Simulation summary

[PBE+D3(BJ)] trigonal Te: K_0 = 37 GPa; vs experiment: bulk modulus 22 GPa (trigonal)
[PET-OMat-S (machine-learned potential)] MoW2O9 (Cmmm): K_0 = 164 GPa
[PBEsol] ZnNb (P4/mmm): K_0 = 162 GPa
[SevenNet-0 (machine-learned potential)] Fe2Co3Cu3 (P4mm): K_0 = 162 GPa
[PET-OMat-S (machine-learned potential)] Sn2CuAgNi4 (R-3m): K_0 = 140 GPa
[rigid-ion Morse (force field)] rutile TiO2: K_0 = 227 GPa; vs experiment: bulk modulus 216 GPa (rutile, isothermal)
[MACE-MPA-0 (machine-learned potential)] In2PbO4 (Ama2): K_0 = 33 GPa
[PET-OMAD-S (machine-learned potential)] Ru3MoV2Si3 (Amm2): K_0 = 233 GPa